Simulation summary

r²SCAN+rVV10 gives the (101) La2Sb surface (I4/mmm, #139) (top layer half a plane of La, then La and Sb) an outer atoms move out from slab middle (La) of -0.03 Å.

r²SCAN+U predicts that the (010) AgFeV2O7 surface (P-1, #2) (top layer O, then AgFeO2, O and O) has an outer atoms move out from slab middle (O) of -0.14 Å.

r2SCAN gives the (10-12) SrCa2O3 surface (P-3m1, #164) (top layer SrCa2O3, then SrCa2O3) an outer atoms move out from slab middle (O) of -0.07 Å, an outer atoms move out from slab middle (Ca) of -0.10 Å and an outer atoms move out from slab middle (Sr) of 0.10 Å.

r²SCAN+rVV10 predicts that the (100) BiAsS3 surface (Pnma, #62) (top layer S, then As (out of AsS), S, S (out of AsS) and 2 Bi) has an outer atoms move out from slab middle (S) of -0.01 Å.

r2SCAN gives the (10-11) AlB2-type YSi2 surface (top layer Si, then Y) an outer atoms move out from slab middle (Si) of 0.07 Å.

r²SCAN+rVV10 gives the (100) surface of Sr8N4S (F-43m) (ending in 2 Sr over 2 N) an outer atoms move out from slab middle (Sr) of 0.01 Å.

r2SCAN predicts that the (001) LaAuZn3 surface (Cmcm, #63) (top layer half a plane of Zn, then LaAuZn) has an outer atoms move out from slab middle (Zn) of -0.28 Å.

r2SCAN predicts that the (001) surface of EuRu2Ge2 (I4/mmm) (ending in half a plane of Eu over Ge) has an outer atoms move out from slab middle (Eu) of -0.38 Å.